Calculated properties

Oxygen-site hydrogen in wurtzite ZnO in P6_3mc (1 of 24 replaced) was studied in MACE-MPA-0 (machine-learned potential), where its substitution energy equals 3.74 eV.
Within r2SCAN meta-GGA, lanthanum-site lutetium (next to 4 Ag and 8 Si) in La2AgSi3 in Fmmm (1 of 8 replaced) is found to have a substitution energy of 0.84 eV.
Within GGA-PBEsol, BaPb2Sc4O9 in R-3m is found to have a ΔEf of -2.88 eV atom⁻¹.
Within r2SCAN meta-GGA, ordered Mg0.2Zn0.8Se in I-4 is found to have an average electron effective mass of 0.15 m0.